[rev-vdW-DF2] Mg2HgHf3Ti3Ag3 (space group No. 35) (remark: doubtful: it includes the strain energy of another functional's geometry): alloy formation enthalpy from the P4mm parent compounds MgHfTiAg and HgHfTiAg = -23.74 meV/atom